Simulation summary

Formula & Space group & System & Method & Remark & Position of the strongest Raman peak between 120 and 400 cm⁻¹ [cm⁻¹] \\
\hline
potassium niobate & C2/m, monoclinic & window: 120 400 & DFT (r2SCAN) & with a line 94% as strong at 386 cm⁻¹ & 294 \\